First-principles data

When rhombohedral Sr2W2O3N3 (R-3m) is calculated with r²SCAN, from the optical spectrum, the plasma energy of the free electrons is 4.47 eV.
We ran r²SCAN+rVV10, from the optical spectrum on tetragonal ThBi2 (P4/nmm) and found that its plasma energy of the free electrons is 4.61 eV.
When tetragonal AlReO2F4 (P4/mmm) is calculated with r²SCAN+rVV10, from the optical spectrum, the plasma energy of the free electrons is 4.62 eV.
We ran PBEsol, from the optical spectrum on Na2TiNiH6 (P4/mmm) (wavelength: 1064, thickness: 10) and found that its plasma energy of the free electrons is 3.90 eV.
We ran r²SCAN, from the optical spectrum on Pt5InP (P4/mmm) (wavelength: 633, thickness: 10) and found that its plasma energy of the free electrons is 3.48 eV.
We ran r²SCAN+rVV10, from the optical spectrum on LuCuAl (P-62m) and found that its plasma energy of the free electrons is 4.40 eV.
When LiCu2Si (Fm-3m) is calculated with r²SCAN, from the optical spectrum, the plasma energy of the free electrons is 7.76 eV.
When cubic Lu2NiRu (Fm-3m) (wavelength: 633, thickness: 10) is calculated with PBEsol, from the optical spectrum, the plasma energy of the free electrons is 4.28 eV.
We ran PBEsol, from the optical spectrum on hexagonal ReAg3P2 (P-6m2) (wavelength: 633, thickness: 10) and found that its plasma energy of the free electrons is 4.59 eV.
When SbTe (Fm-3m) is calculated with r²SCAN+rVV10, from the optical spectrum, the plasma energy of the free electrons is 10.41 eV.
We ran r²SCAN, from the optical spectrum on Li4Mg2Pd3Si3 (P3m1) and found that its plasma energy of the free electrons is 6.40 eV.
When trigonal KZr3C2O2 (P3m1) (wavelength: 633, thickness: 10) is calculated with PBEsol, from the optical spectrum, the plasma energy of the free electrons is 3.73 eV.
When KMo3S3 (P63/m) (wavelength: 633, thickness: 10) is calculated with PBEsol, from the optical spectrum, the plasma energy of the free electrons is 1.83 eV.
We ran PBEsol, from the optical spectrum on cubic Mg2PdSb (Fm-3m) (wavelength: 633, thickness: 10) and found that its plasma energy of the free electrons is 6.86 eV.
When orthorhombic AcSbTe2 (Amm2) is calculated with r²SCAN, from the optical spectrum, the plasma energy of the free electrons is 4.82 eV.
When cubic Li2PdAl (F-43m) is calculated with r²SCAN, from the optical spectrum, the plasma energy of the free electrons is 7.63 eV.
We ran r²SCAN+rVV10, from the optical spectrum on ScCu2 (I4/mmm) and found that its plasma energy of the free electrons is 4.71 eV.
We ran r²SCAN, from the optical spectrum on orthorhombic HgTaS2 (Pmc2_1) (wavelength: 1425, thickness: 10) and found that its plasma energy of the free electrons is 3.35 eV.
We ran PBEsol, from the optical spectrum on MgPt2Sn2 (P-4m2) (wavelength: 633, thickness: 10) and found that its plasma energy of the free electrons is 6.02 eV.
We ran r²SCAN, from the optical spectrum on orthorhombic Pb2YPdO6 (Cmmm) and found that its plasma energy of the free electrons is 2.16 eV.
We ran PBEsol, from the optical spectrum on tetragonal CaYPd4Au2 (I4/mmm) (wavelength: 633, thickness: 10) and found that its plasma energy of the free electrons is 4.31 eV.
When rhombohedral TiVC (R3m) is calculated with r²SCAN, from the optical spectrum, the plasma energy of the free electrons is 3.02 eV.
We ran r²SCAN, from the optical spectrum on hexagonal CaMg5B4 (P-6m2) and found that its plasma energy of the free electrons is 4.56 eV.
When tetragonal LuNi4P2 (P4_2/mnm) is calculated with r²SCAN, from the optical spectrum, the plasma energy of the free electrons is 2.89 eV.
When ThCo2Si2 (I4/mmm) is calculated with r²SCAN+rVV10, from the optical spectrum, the plasma energy of the free electrons is 4.32 eV.
We ran r²SCAN, from the optical spectrum on hexagonal Sr2GaSiC6 (P-6m2) and found that its plasma energy of the free electrons is 4.24 eV.
When NiAs-type scandium monotelluride is calculated with r²SCAN, from the optical spectrum, the plasma energy of the free electrons is 3.13 eV.
We ran r²SCAN, from the optical spectrum on trigonal Cd3Si8C8 (P3m1) (wavelength: 450, thickness: 10) and found that its plasma energy of the free electrons is 2.92 eV.
We ran r²SCAN, from the optical spectrum on CaGa (Cmcm) and found that its plasma energy of the free electrons is 4.18 eV.
When tetragonal CaPtP (I4_1md) (wavelength: 800, thickness: 10) is calculated with PBEsol, from the optical spectrum, the plasma energy of the free electrons is 4.03 eV.
We ran r²SCAN, from the optical spectrum on rhombohedral MgSc3Hf4N8 (R-3m) and found that its plasma energy of the free electrons is 5.85 eV.
When Ca2NiIrN2 (I4/mmm) is calculated with r²SCAN+rVV10, from the optical spectrum, the plasma energy of the free electrons is 5.03 eV.